First-principles data

We ran GGA-PBEsol on a 2-atom W cluster on Mo(110), with half a layer of O in threefold hollows (2×1) (lowest form found, including any reaction with the surface) (remark: the same calculation in r2SCAN+rVV10 missed its lab check; it reacts with the surface, and a lower structure may well be missing) and found that its binding energy per atom against isolated adatoms (positive if bound) is 1.11 eV, its energy per atom relative to the bulk metal is 1.36 eV and its binding energy per atom against free atoms (positive if bound) is 7.78 eV.
When a 2-atom Mg cluster on hydroxylated α-Al2O3(0001), with 15.3 bridging OH per nm² (lowest form found, unreacted with the surface) is calculated with rev-vdW-DF2 (remark: the same calculation in r2SCAN+rVV10 missed its lab check; the flat form isn't level), the binding energy per atom against isolated adatoms (positive if bound) is -0.05 eV, the energy to detach one atom as an isolated adatom is -0.10 eV, the energy per atom relative to the bulk metal is 1.01 eV and the binding energy per atom against free atoms (positive if bound) is 0.36 eV.
We ran GGA-PBEsol on a 4-atom Mg cluster on bare β-Si3N4(0001) (lowest form found, unreacted with the surface) (remark: the same calculation in r2SCAN+rVV10 missed its lab check; the intact adatom is only metastable; the surface is metastable, as it has a lower form) and found that its binding energy per atom against isolated adatoms (positive if bound) is 0.03 eV.
We ran RPBE on Sn_6 cluster on clean Si-Co-Si-trilayer-terminated CoSi2(111) (lowest form found, unreacted with the surface) (remark: the same calculation in r2SCAN+rVV10 missed its lab check; a larger cell may hold a lower, longer shape) and found that its binding energy per atom against isolated adatoms (positive if bound) is -0.53 eV, its energy to detach one atom as an isolated adatom is -0.76 eV, its binding energy per atom against free atoms (positive if bound) is 3.33 eV, its energy to split into adsorbed clusters of 4 and 2 atoms is 0.30 eV and its energy to split into adsorbed clusters of 3 and 3 atoms is 0.18 eV.
When Ni_5 supported on CH3-passivated Si(111), every top-layer Si atom capped by a single CH3 (lowest form found, unreacted with the surface) is calculated with rev-vdW-DF2 (remark: the same calculation in r2SCAN+rVV10 missed its lab check; an atom lies within the surface; the lowest form lies wholly beneath the top layer; a larger cell may hold a lower, longer shape), the binding energy per atom against isolated adatoms (positive if bound) is 0.29 eV, the energy to detach one atom as an isolated adatom is 0.30 eV, the energy per atom relative to the bulk metal is 0.52 eV and the energy to split into adsorbed clusters of 3 and 2 atoms is 0.85 eV.
We ran r2SCAN+rVV10 on Pd cluster with 5 atoms on Ir(111) (lowest form found, unreacted with the surface) (remark: this method missed its lab check) and found that its binding energy per atom against isolated adatoms (positive if bound) is 0.27 eV, its energy to detach one atom as an isolated adatom is 0.46 eV, its binding energy per atom against free atoms (positive if bound) is 4.28 eV and its energy to split into adsorbed clusters of 3 and 2 atoms is 0.64 eV.
When a 5-atom Mg cluster on Ti(0001) (lowest form found, unreacted with the surface) is calculated with GGA-PBEsol (remark: the same calculation in r2SCAN+rVV10 missed its lab check; a larger cell may hold a lower, longer shape; the program warned about an electronic state; the slab's magnetism may be an artefact), the binding energy per atom against isolated adatoms (positive if bound) is 0.01 eV, the energy to detach one atom as an isolated adatom is -0.07 eV, the energy per atom relative to the bulk metal is -0.43 eV, the binding energy per atom against free atoms (positive if bound) is 2.15 eV and the energy to split into adsorbed clusters of 3 and 2 atoms is -0.08 eV.
When Bi_2 on clean W-terminated WC(0001) (lowest form found, unreacted with the surface) is calculated with RPBE (remark: the same calculation in r2SCAN+rVV10 missed its lab check), the binding energy per atom against isolated adatoms (positive if bound) is -0.04 eV, the energy to detach one atom as an isolated adatom is -0.07 eV and the binding energy per atom against free atoms (positive if bound) is 3.45 eV.
We ran GGA-PBEsol on the RuAl(110)-supported Pt_6 cluster (bare support) (lowest form found, unreacted with the surface) (remark: the same calculation in r2SCAN+rVV10 missed its lab check; a larger cell may hold a lower, longer shape) and found that its binding energy per atom against isolated adatoms (positive if bound) is 0.30 eV, its energy to detach one atom as an isolated adatom is 0.49 eV, its energy per atom relative to the bulk metal is 0.04 eV, its energy to split into adsorbed clusters of 4 and 2 atoms is 0.88 eV and its energy to split into adsorbed clusters of 3 and 3 atoms is 0.37 eV.
When Mg 5-atom cluster on the bare (001) face of tetragonal W2N (β-Mo2N-type) (lowest form found, unreacted with the surface) is calculated with r2SCAN+rVV10 (remark: this method missed its lab check; a larger cell may hold a lower, longer shape; the program warned about an electronic state; the slab's magnetism may be an artefact; the surface is metastable, as it has a lower form), the binding energy per atom against isolated adatoms (positive if bound) is 0.31 eV, the energy to detach one atom as an isolated adatom is 0.24 eV, the energy per atom relative to the bulk metal is -0.70 eV, the binding energy per atom against free atoms (positive if bound) is 2.52 eV and the energy to split into adsorbed clusters of 3 and 2 atoms is 0.67 eV.
When a 3-atom Ta cluster on bare wurtzite ZnO(10-10) (lowest form found, including any reaction with the surface) is calculated with r2SCAN+rVV10 (remark: this method missed its lab check; may include a change of the surface itself; an atom lies within the surface; it reacts with the surface, and a lower structure may well be missing), the binding energy per atom against isolated adatoms (positive if bound) is 0.09 eV and the energy per atom relative to the bulk metal is -0.44 eV.
We ran RPBE on a 3-atom Rh cluster on bare C54-TiSi2(001) (lowest form found, including any reaction with the surface) (remark: the same calculation in r2SCAN+rVV10 missed its lab check; may include a change of the surface itself; it reacts with the surface, and a lower structure may well be missing; the thin slab distorts; the surface is metastable, as it has a lower form) and found that its binding energy per atom against isolated adatoms (positive if bound) is 0.30 eV, its energy per atom relative to the bulk metal is -1.75 eV and its binding energy per atom against free atoms (positive if bound) is 6.74 eV.
When the GaN(10-10)-supported Co_5 cluster (bare support) (lowest form found, unreacted with the surface) is calculated with rev-vdW-DF2 (remark: the same calculation in r2SCAN+rVV10 missed its lab check; the intact adatom is only metastable; its magnetic state differs between methods), the binding energy per atom against isolated adatoms (positive if bound) is 0.99 eV and the energy to detach one atom as an isolated adatom is 1.46 eV.
We ran GGA-PBEsol on monolayer MoSe2 with an adsorbed Fe_6 cluster (lowest form found, unreacted with the surface) (remark: the same calculation in r2SCAN+rVV10 missed its lab check; rests on an intact structure that is metastable against reacting with the surface) and found that its binding energy per atom against isolated adatoms (positive if bound) is 1.20 eV, its energy to detach one atom as an isolated adatom is 2.41 eV, its energy per atom relative to the bulk metal is 2.06 eV, its binding energy per atom against free atoms (positive if bound) is 3.60 eV, its energy to split into adsorbed clusters of 4 and 2 atoms is 3.20 eV and its energy to split into adsorbed clusters of 3 and 3 atoms is 3.65 eV.
When Re cluster with 5 atoms on Ag(111) (lowest form found, unreacted with the surface) is calculated with RPBE (remark: the same calculation in r2SCAN+rVV10 missed its lab check; rests on an intact structure that is metastable against reacting with the surface), the binding energy per atom against isolated adatoms (positive if bound) is 2.87 eV, the energy to detach one atom as an isolated adatom is 3.86 eV, the energy per atom relative to the bulk metal is 2.73 eV, the binding energy per atom against free atoms (positive if bound) is 4.31 eV and the energy to split into adsorbed clusters of 3 and 2 atoms is 4.83 eV.
We ran GGA-PBEsol on W2/4H-SiC(0001):H (one H on each top-layer Si) (lowest form found, including any reaction with the surface) (remark: the same calculation in r2SCAN+rVV10 missed its lab check; it reacts with the surface, and a lower structure may well be missing) and found that its binding energy per atom against isolated adatoms (positive if bound) is 1.35 eV.